sapphire (Al2O3), N(O)-Zr(Al) associate, charge +1, spin 1/2, about C1 symmetry, nucleus: Zr with 5 O at 1.97 to 2.17 Å and 1 N at 2.18 Å, part of the defect, 2.18 Å from the atom with the most spin by DD-PBE0 on HSE06 geometries -> quadrupole interaction constant eQV_zz/h for zirconium-91 -39.2 MHz, Voronoi atomic spin population ρ 0.016 electrons
m-ZrO2, Nb(Zr)-Sr(Zr) associate, charge 0, spin 1/2, about C1 symmetry, nucleus: Zr with 7 O at 2.03 to 2.48 Å, 2.04 Å from the atom with the most spin by r2SCAN on HSE06 geometries (remark: this charge is never the stable one) -> quadrupole interaction constant eQV_zz/h for zirconium-91 30.5 MHz, Voronoi atomic spin population ρ -0.016 electrons
zircon-type ZrSiO4, Al(Si)-H(i) associate, charge +1, spin 1/2, about C1 symmetry, nucleus: Zr with 8 O at 2.06 to 2.32 Å, 2.23 Å from the atom with the most spin by PBEsol on HSE06 geometries -> quadrupole interaction constant eQV_zz/h for zirconium-91 -22.5 MHz, Voronoi atomic spin population ρ -0.009 electrons
cubic Y2O3 [Ia-3], F(O)-Zr(Y) associate, charge -1, spin 1/2, on the Y site with 6 O at a mean 2.28 Å, about C1 symmetry, nucleus: Zr with 5 O at 2.07 to 2.44 Å, part of the defect, 3.94 Å from the atom with the most spin by PBEsol on HSE06 geometries (remark: not checked against measurements) -> quadrupole interaction constant eQV_zz/h for zirconium-91 -70.4 MHz
ordered Hf0.5Zr0.5O2 [Pc], Al(Zr)-F(O) associate, polar orthorhombic phase, Hf and Zr in alternate (001) planes, charge -1, spin 1/2, on the O site with 1 Hf and 2 Zr at a mean 2.11 Å, about C1 symmetry, nucleus: Zr with 6 O at 2.08 to 2.44 Å and 1 F at 2.47 Å, with the most spin by r2SCAN on HSE06 geometries (remark: not checked against measurements) -> quadrupole interaction constant eQV_zz/h for zirconium-91 -30.0 MHz
2H-AlN, Ca(Al)-Zr(Al) associate, charge -1, spin 1/2, about Cs symmetry, nucleus: Zr with 5 N at 2.07 to 2.73 Å, part of the defect and with the most spin by PBEsol on HSE06 geometries (remark: not checked against measurements) -> quadrupole interaction constant eQV_zz/h for zirconium-91 -12.6 MHz
α-quartz SiO2 [P3221], Al on Si's site next to Zr on Si's site, charge 0, spin 1/2, about C1 symmetry, nucleus: Zr with 4 O at 1.90 to 2.03 Å, part of the defect, 2.03 Å from the atom with the most spin by PBEsol on HSE06 geometries (remark: HSE06, which gave the structure, may spread the hole too far) -> quadrupole interaction constant eQV_zz/h for zirconium-91 -16.4 MHz, Voronoi atomic spin population ρ -0.003 electrons
ferroelectric orthorhombic HfO2, Ta(Hf)-Zr(Hf) associate, charge -1, spin 1, about C1 symmetry, nucleus: Zr with 7 O at 2.06 to 2.32 Å, part of the defect, 3.34 Å from the atom with the most spin by PBEsol on HSE06 geometries (remark: not checked against measurements; the electron may be partly the host's own) -> quadrupole interaction constant eQV_zz/h for zirconium-91 16.9 MHz